Within PBE+D3(BJ), the (110) face of cubic Mg2Sn (film 7.1 angstroms in thickness) is found to have a density of states within about 0.2 eV of the Fermi level of 0.253 states/eV per atom. Within PBE, the (110) surface of VCoCuAl [P4mm] (3.9 Å film) is found to have a density of states within about 0.2 eV of the Fermi level of 1.093 states/eV per atom and a largest spin moment on one atom of 0.000 μB. FeGaMnPt [F-43m] was studied in PBEsol, where its density of states within about 0.2 eV of the Fermi level equals 1.052 states/eV per atom, its mean Fermi velocity equals 2.124 10⁵ m/s, its spin polarisation near the Fermi level equals -28.90 % and its largest spin moment on one atom equals 3.106 μB. Within LDA, CGeSiSn [P3m1] is found to have a density of states within about 0.2 eV of the Fermi level of 0.074 states/eV per atom.